The (001) surface of V4Al5 [I4/mmm] (5.3 Å film) was studied in r2SCAN, where its surface energy equals 1.94 J/m^2. Within LDA, a neutral Sb-on-Te antisite defect (4-fold site) in a sheet of Sb2Te5 (cell size N_atoms = 35) is found to have a vacuum work function of 5.05 eV. Within MACE-MPA-0 (machine-learned potential), Ga at the Ge position (site 1 of 3) in Ni2Pt3Ti5Ge5 [C2] (1/10 substitution) is found to have a substitution energy of 0.28 eV. An atomically thin sheet of Ag2BrI [P63mc] (layer count 2) was studied in PET-OMAD-S+D3(BJ) (machine-learned potential), where its energy of cleavage equals 0.46 J/m^2. AlIn2As3 [Imm2] was studied in PBEsol, where its V/N equals 26.3 Å³ per atom. Within HSE06, BaPb4TeS4 [Imm2] is found to have a V/N of 29.4 Å³ per atom. Within optB86b-vdW, AuLiH2 [R-3m] is found to have a hole effective mass mh* harmonically averaged over directions of 0.122 m_0. Within HSE06, an atomically thin sheet of CoAuF6 [P-1] (1L) is found to have an IP of 10.32 eV.